DFT results

Within HSE06, tetragonal MnRh2Al3 [P4/mmm, No. 123] (remark: doubtful) is found to have a shear modulus (Hill average) of 95.19 GPa, a Young's modulus (Hill average) of 233.6 GPa, an elastic constant C11 of 286.3 GPa, an elastic constant C12 of 68.16 GPa, an elastic constant C13 of 100.6 GPa and an elastic constant C33 of 187.2 GPa.